compound	case	theory	remark	calculated minority-channel Te p gap-level centroid, E − E_VBM [eV]	calculated E_min − E_VBM of the minority-spin Te p in-gap band [eV]	calculated top of the minority-spin Te p impurity band in the band gap, measured from the valence band maximum [eV]	occupation of the in-gap Te p level in the minority-spin channel [%]	Te character of the minority-spin Te p level in the band gap [%]
AlN (P63mc) with Te on 6.25% of the N sites (3.0×10²¹ cm⁻³)	periodic array of neutral dopants, at the undoped r2SCAN lattice, no spin-orbit coupling	DFT (r2SCAN)	not checked against measurements; the structure may be peculiar to so small a cell	0.88	0.56	1.37	100	47